| compound | space group | system | theory | closest gallium–selenium distance, charge state 0 [angstrom] | gallium displacement from the lattice site in the 0 charge state [angstrom] | closest gallium–selenium distance, charge state -2 [angstrom] | gallium displacement from the lattice site in the -2 charge state [angstrom] |
|---|---|---|---|---|---|---|---|
| orthorhombic Sb2Se3 | Pnma | Ga on Sb's site, on the 4c site with 5 Se neighbours at a mean 2.84 Å | DD-RSH-CAM | 2.39 | 0.78 | 2.77 | 0.32 |